DFT results

crystal  system  theory  remark  A_iso(¹⁷⁷Hf) [MHz]  axial part (A∥ − A_iso)/2 of the ¹⁷⁷Hf hyperfine tensor [MHz]
monoclinic hafnium dioxide  Sr_Hf–V_O pair, charge +1, spin 1/2, on the O site with 3 Hf at a mean 2.08 Å, about C1 symmetry, nucleus: Hf with 7 O at 2.02 to 2.26 Å, 4.19 Å from the atom with the most spin  r2SCAN on HSE06 geometries  this charge is never the stable one; the isotropic part lacks core polarization  0.81  1.20